## Ca3Mg in #63, under uniaxial strain of +1.5% in the [001] direction
PET-OMat-S (machine-learned potential) results
energy relative to the unstrained cell: 0.346 meV/atom
uniaxial stress, positive in tension: 0.201 GPa